Simulation summary

La3SmNi4 [P3m1] by r2SCAN -> modulus of rigidity (G) 10 GPa, Young's modulus (Y) 27 GPa
C5F2Y2Zr4 [R-3m, rhombohedral] by r2SCAN+rVV10 -> modulus of rigidity (G) 106 GPa, Young's modulus (Y) 255 GPa
O3ScTi [R-3, rhombohedral] by r2SCAN+U -> modulus of rigidity (G) 58 GPa, Young's modulus (Y) 158 GPa
FeGe4In2Ir3Sr [Cm, monoclinic] by r2SCAN -> modulus of rigidity (G) 73 GPa, Young's modulus (Y) 182 GPa